DFT results

optB86b-vdW run on Ni5GaSe2 in I4/mmm, sheet, 1 layer (remark: doubtful: it includes the strain energy of another functional's geometry) finished: formation energy = -0.3 eV/atom
optPBE-vdW run on PdAu3Sn6 in P3m1, (11-20) surface, 9.0 Å film finished: work function = 4.5 eV